DFT (r2SCAN) gives Ar in the symmetric tilt Σ3(111)/[1-10] GB of fcc Cu (0.66 nm² per solute atom) (remark: only its sign was checked against measurements) a Rice-Wang change in cleavage work per impurity atom (negative when embrittling), impurity left in place on cleavage of -5.22 eV and a solute-induced change in work of separation, without solute migration to a more stable surface site of -1.26 J m-2.
CCSD(T)//ωB97X-D3(BJ) gives dissociative electron attachment to gas-phase BCl2(NC4H8) forming NC4H8⁻ and BCl2 (ligand: pyrrolidino) (remark: not checked against measurements) a thermochemical reaction threshold ΔE(0 K) of 4.82 eV.
PBEsol on HSE06 geometries gives an In-for-Hf substitution complexed with a Lu-for-Hf substitution in monoclinic HfO2 (charge -1, spin 1/2, about C1 symmetry, nucleus: O with 2 Hf at 2.00 to 2.09 Å and 1 Lu at 2.15 Å, 2.83 Å from the atom with the most spin) (remark: this charge is never the stable one) a ¹⁷O Fermi contact term of -4.60 MHz, an axial component of the ¹⁷O hyperfine tensor, (A∥ − A_iso)/2 of -7.31 MHz, a ¹⁷O NQCC of 1.13 MHz and an atomic spin population (Voronoi partitioning) of 0.046 electrons.
LAK on r2SCAN geometries gives an O atom (bonded to 3 Ga at 1.88 to 1.93 Å) in amorphous In-Ga oxide (In:Ga = 1:2) (defect-free, quenched sample 6) (remark: such values missed their lab check; a learned potential made the glass) a ¹⁷O QCC (C_Q) of 5.79 MHz.
r2SCAN+rVV10 on rescaled rev-vdW-DF2 geometries gives Si-terminated MnP-type RhSi(011) with one Si atom replaced by H at a depth of 1.4 Å (b < a < c setting, H off-centre in the vacancy, vacancy formation included) (remark: the same calculation in rev-vdW-DF2 missed its lab check on pure metals) a substitutional formation energy of H on the Si site relative to ½ H2(g) and bulk Si of 2.46 eV and an energy of segregation from the corresponding site 4.2 Å deep to this site (negative if favorable) of -0.15 eV.
LAK on r2SCAN geometries predicts that a Zn atom (bonded to 4 O at 1.88 to 2.11 Å) in a-InZnO (In:Zn = 1:5) (quenched structure 3, no defects) (remark: such values missed their lab check; a learned potential made the glass) has a C_Q(⁶⁷Zn) of -26.2 MHz.
B3LYP-D4/C-PCM gives the third transition state for Si–O bond cleavage in SiF3-OSi(OH)3 (SiO2 cluster model) by H3PO4 in water (4 further explicit waters, etchant at 1 mol/L, associative path; at this point: H transfer) a distance between the central Si and the leaving O of 1.828 Å and an unsigned wavenumber of the imaginary mode of 584 cm-1.
DFT (r2SCAN) gives an O atom (bonded to 3 In and 1 Zn; 3.37 Å from the defect) at interstitial H (charge -1; as a hydroxyl; nearest metals Zn at 2.3 Å, Zn at 2.6 Å, In at 2.7 Å, In at 2.9 Å and In at 2.9 Å) in amorphous multicomponent oxide with In, Ga and Zn cations in a mole ratio of 5:1:6 (remark: such values missed their lab check; a learned potential made the glass; it may ionize in a larger cell; metals trap two of the electrons, and in HSE06 such forms are almost never as stable as charge +1; includes a lasting rearrangement of the glass) a ¹⁷O QCC (C_Q) of 3.17 MHz and a quadrupolar asymmetry parameter ηQ of 0.70.
DFT (r2SCAN) predicts that a V_O–F complex near the Si(001)/HfO2 interface (1.1 Å deep in a-HfO2 from interface 1 (top (001) surface of Si)) (remark: one site in one model; includes a wider rearrangement of the stack; not checked against measurements) has a detachment energy of fluorine as a free atom, with the charge state staying at 0 of 4.52 eV and an E_bind (isolated F atom reference, EF = E_CBM(Si), > 0 if bound) of 5.29 eV.
DFT (r2SCAN) gives a Zn atom (neighbours O at 1.91, 1.95 and 2.04 Å; H at 1.60 Å; nearest metal Zn at 2.69 Å; 1.6 Å from the defect) at interstitial H (charge -1; as H on metal; nearest metals Zn at 1.6 Å, Zn at 1.7 Å, Ga at 2.8 Å, Ga at 3.3 Å and Zn at 3.4 Å) in a-GaZnO (Ga:Zn = 1:1) (remark: not checked against measurements; a learned potential made the glass; usually not the lowest form at this charge; includes a lasting rearrangement of the glass; without the cell's charged background, about 0.2 eV higher per unit of positive charge; with the core hole its sign may differ) a Zn 1s binding energy shift without final-state effects, relative to the Zn average in the defect-free film of 0.45 eV and a change in the atom's initial-state Zn 1s binding energy on introducing the defect of 0.44 eV.
PBEsol (partly with r2SCAN force constants) + T-matrix and Boltzmann transport predicts that the Fe interstitial in beta-Si3N4 (charge state 0, 2 unpaired spins, defect concentration 1e20 cm⁻³, at 300 K in the relaxation time approximation) (remark: the same calculation in r2SCAN missed its lab check; leaves out scattering by the defect's spin or reorientation; may not be converged in the phonon mesh; this method makes the pure crystal's conductivity far too high; rough, as an atom is too loosely held to be harmonic) has a frequency up to which the spectral thermal conductivity integrates to 50% of κ_lat of 4.5 THz and a phonon MFP at 50% thermal conductivity accumulation of 180 nm.
harmonic transition-state theory on RPBE//rev-vdW-DF2 predicts that the reaction CH3OH* → CH2OH* + H* on Ir(111) precovered with 1.9 acac per nm² (1.61 nm² cell, acac: acetylacetonate) (remark: any barrier to entering the layer is left out) has a log10 of the probability of reaction per impinging gas molecule at 300 °C, provided the layer does not block it of -9.3.
optB86b-vdW on r2SCAN geometries predicts that Y migration by the vacancy mechanism in Ti2AlC (P63/mmc) (on Al's site, paired with a vacancy of Al) (remark: the same calculation in r2SCAN missed its lab check; diffusion in real samples may be far faster) has a diffusion activation energy at the equilibrium vacancy concentration, bulk Al reference of 3.83 eV.
rev-vdW-DF2 predicts that HI* → H* + I* on C6H6-precovered Mo(110) (1.7 C6H6/nm²) (1.75 nm² surface supercell) (remark: this method missed its lab check on clean surfaces' barriers) has an energy barrier for the surface reaction from the adsorbed initial state of 0.02 eV and a transition-state energy relative to the separately adsorbed products of 2.52 eV.
DFT (r2SCAN) predicts that an O atom (bonded to 3 Ga; 3.64 Å from the defect) at an O vacancy (charge +2; the missing O was bonded to 3 Ga; nearest metals Ga at 1.8 Å, Ga at 2.4 Å, Ga at 2.6 Å, Ga at 2.9 Å and Ga at 3.3 Å) in a-GaZnO (Ga:Zn = 5:1) (remark: not checked against measurements; a learned potential made the glass; includes a lasting rearrangement of the glass; without the cell's charged background, about 0.2 eV higher per unit of positive charge; with the core hole its sign may differ) has an O 1s binding energy shift without final-state effects, relative to the O average in the defect-free film of 0.26 eV and a change in the atom's initial-state O 1s binding energy on introducing the defect of -0.33 eV.
DFT (r2SCAN) gives C_i diffusion in hexagonal Pd2Si (P-62m) (migration saddle of highest energy along [001], C surrounded by 1 Si and 4 Pd, off-site Si host atoms) a smallest ħω of the three localized C modes in a rigid host lattice of 47 meV, a C vibrational energy ħω (middle of three modes, frozen host lattice) of 64 meV and a highest vibrational mode energy ħω of C (host atoms fixed) of 101 meV.